First-principles data

HSE06 gives a defect pair of the nitrogen self-interstitial and a substitutional iron impurity at the gallium site in wurtzite gallium nitride (P63mc) (charge -1, spin 3/2, about Cs symmetry, nucleus: Ga with 5 N at 1.92 to 2.03 Å, 3.17 Å from the atom with the most spin) a ⁶⁹Ga quadrupole coupling constant of 28.8 MHz, an asymmetry parameter of the electric-field-gradient (EFG) tensor of 0.15, a spin density integrated over the atom's Voronoi cell of 0.004 electrons, a Ns↑ − Ns↓ in the atom's PAW sphere of 0.003 electrons, a PAW-sphere p spin population of the atom of 0.005 electrons and an integrated d spin density inside the atomic PAW sphere of -0.003 electrons.